Computed values

- intermetallic Sr2Zn3InSn4 in #115: r2SCAN CIE L* 80, colour parameter a* 1, b* coordinate in CIELAB colour space -3, chroma C* 3
- cerium iridium hydride CeIrH3 in #63: r2SCAN CIE L* 71, colour parameter a* 6, b* coordinate in CIELAB colour space 7, chroma C* 9
- Sc3Pd2Zn4 in C2/m: r2SCAN CIE L* 77, colour parameter a* -3, b* coordinate in CIELAB colour space 3, chroma C* 5
- intermetallic MnPt4Cu4 in #139: r2SCAN CIE L* 82, colour parameter a* 1, b* coordinate in CIELAB colour space 4, chroma C* 4
- intermetallic CaLaAu2Zn2 in #164: r2SCAN CIE L* 80, colour parameter a* 4, b* coordinate in CIELAB colour space 1, chroma C* 4
- BaPd5P3 in Cmcm: r2SCAN CIE L* 77, colour parameter a* -1, b* coordinate in CIELAB colour space 8, chroma C* 8
- lanthanum zinc silicide La6Zn5Si in #65: r2SCAN CIE L* 82, colour parameter a* -1, b* coordinate in CIELAB colour space 3, chroma C* 4
- intermetallic Sr2Pt3Zn4Al in #115: r2SCAN CIE L* 82, colour parameter a* 1, b* coordinate in CIELAB colour space 8, chroma C* 8